* ionizing collision of an electron with a free LuF molecule yielding Lu + F⁺ + 2e: PBE0-D3(BJ)//ωB97X-D3(BJ) (remark: not checked against measurements; includes a large, rough spin-orbit shift; an atom's spin-orbit lowering may be too small) thermochemical threshold energy at 0 K 24.59 eV
* the gas-phase dissociative ionization e⁻ + CHCl2I → CCl2I⁺ + H + 2 e⁻: CCSD(T)//ωB97X-D3(BJ) thermochemical threshold energy at 0 K 11.73 eV
* gas-phase dissociative ionization e⁻ + SnHEt → SnEt⁺ + H + 2 e⁻: CCSD(T)//ωB97X-D3(BJ) (remark: not checked against measurements) thermochemical threshold energy at 0 K 9.32 eV
* the gas-phase dissociative electron attachment e⁻ + HNSi → NH + Si⁻, parent molecule: iminosilylene: ωB97M-V//ωB97X-D3(BJ) (remark: not checked against measurements) thermochemical threshold energy at 0 K 5.32 eV
* dissociative electron ionisation of an isolated SnCl₂Br₂ molecule into SnCl₂Br⁺, atomic bromine and 2 outgoing electrons: ωB97M-V//ωB97X-D3(BJ) (remark: not checked against measurements) thermochemical threshold energy at 0 K 11.45 eV
* dipolar dissociation (DD) channel e⁻ + SbOBr₂ → Br⁻ + [SbOBr]⁺ + e⁻ (gas phase): B2GP-PLYP-D3(BJ)//ωB97X-D3(BJ) (remark: not checked against measurements) thermochemical threshold energy at 0 K 7.69 eV
* the gas-phase ion-pair formation e⁻ + Pd(allyl) → Pd⁺ + allyl⁻ + e⁻: r²SCAN-D4//ωB97X-D3(BJ) (remark: not checked against measurements) thermochemical threshold energy at 0 K 9.96 eV
* gas-phase dissociative ionization e⁻ + MoO(Me-amd) → Mo(Me-amd) + O⁺ + 2 e⁻, Me-amd: N,N'-dimethylacetamidinato: CCSD(T)//ωB97X-D3(BJ) (remark: not checked against measurements; a large triples correction) thermochemical threshold energy at 0 K 20.78 eV
* gas-phase dissociative electron attachment e⁻ + SnCl2(OEt) → SnCl(OEt)⁻ + Cl: r²SCAN-D4//ωB97X-D3(BJ) (remark: not checked against measurements) thermochemical threshold energy at 0 K 0.87 eV
* gas-phase ion-pair formation e⁻ + Si(O)HMe → Si(O)Me⁺ + H⁻ + e⁻: B2GP-PLYP-D3(BJ)//ωB97X-D3(BJ) (remark: not checked against measurements) thermochemical threshold energy at 0 K 11.10 eV
* gas-phase dissociative ionization e⁻ + SnMeI3 → SnMeI2⁺ + I + 2 e⁻: CCSD(T)//ωB97X-D3(BJ) (remark: not checked against measurements) thermochemical threshold energy at 0 K 9.75 eV
* dissociative electron ionisation of an isolated IrOI molecule into IrI⁺, atomic oxygen and 2 outgoing electrons: ωB97M-V//ωB97X-D3(BJ) (remark: not checked against measurements; a ground state's spin is unsure; spin-contaminated) thermochemical threshold energy at 0 K 13.25 eV
* gas-phase ion-pair formation e⁻ + InMe(AsH3) → InMe⁻ + AsH3⁺ + e⁻: PBE0-D3(BJ)//ωB97X-D3(BJ) (remark: not checked against measurements) thermochemical threshold energy at 0 K 9.62 eV
* the gas-phase dissociative ionization e⁻ + CuCp(NH3) → CuCp⁺ + NH3 + 2 e⁻: PBE0-D3(BJ)//ωB97X-D3(BJ) (remark: not checked against measurements) thermochemical threshold energy at 0 K 8.90 eV
* gas-phase dissociative ionization e⁻ + Hdmae → NMe2 + CH2CH2OH⁺ (rearranged) + 2 e⁻, parent molecule: 2-dimethylaminoethanol: ωB97M-V//ωB97X-D3(BJ) thermochemical threshold energy at 0 K 9.68 eV
* VF + O⁻ channel of DEA to gaseous VOF: r²SCAN-D4//ωB97X-D3(BJ) (remark: not checked against measurements) thermochemical threshold energy at 0 K 4.96 eV